Calculated properties

titanium nitride [Fm-3m], open-type step running in the [11-2] direction on the (111) facet with titanium termination, unreconstructed single-layer step, (7 11 9) vicinal, 13.4 Å terraces, second-lowest-energy PBEsol edge termination at midway chemical potentials, least-coordinated atom Ti with 2 neighbours, stoichiometric
functional: PBEsol
remark: such dipoles came out smaller than the few measured ones
electric dipole moment of one repeat length of step (positive for work function change ΔΦ < 0): 1.042 D

CoSi2, open step along [11-2] on the (111) surface, fluorite structure, unreconstructed, terrace ending in a whole Si-Co-Si layer, one layer high, from the vicinal (597) surface with terraces 13.2 Å wide, lowest-energy edge termination in PBEsol at midway chemical potentials, whose least coordinated atom is Si with 5 neighbours, with 1 more Si atom per period than the crystal and its terraces would have
functional: r²SCAN+rVV10 on rescaled PBEsol geometries
remark: rough, as it depends on the slab's thickness; such dipoles came out smaller than the few measured ones
electric dipole moment of one repeat length of step (positive for work function change ΔΦ < 0): 0.328 D

Co [P63/mmc], step along [1-210] (that of faces tilted towards (10-10)) on the (10-11) surface, unreconstructed, terrace ending in a close pair of planes, one layer high, from the vicinal (20-21) surface with terraces 8.0 Å wide, lowest-energy edge termination in PBEsol, whose least coordinated atom is Co with 8 neighbours
functional: LDA on rescaled PBEsol geometries
remark: such dipoles came out smaller than the few measured ones
electric dipole moment of one repeat length of step (positive for work function change ΔΦ < 0): 0.037 D

molybdenum disilicide, [1-10]-oriented step edge on the (110) face, C11b structure, unreconstructed single-layer step on the vicinal (3 3 -2) surface, 11.7 Å terraces, third-lowest-energy edge termination (PBEsol, midway chemical potentials), least-coordinated atom Mo with 5 neighbours, 1 Si atom per period short of bulk plus terraces
functional: PBEsol
remark: such dipoles came out smaller than the few measured ones
electric dipole moment of one repeat length of step (positive for work function change ΔΦ < 0): 0.533 D